DFT results

ωB97M-V/SMD//B3LYP-D4 run on the fourth transition state in the aqueous cleavage of the Ge-O bond of Ge(OH)3-OGe(OH)3 (a cluster model of GeO2) by oxalic acid, 3 further explicit waters, etchant at 1 mol/L, associative path; at this point: H transfer finished: WBI(Ge–O_leaving) = 0.54, net atomic charge of the germanium centre from intrinsic atomic orbitals = 1.70 e, IAO charge on the leaving O = -0.86 e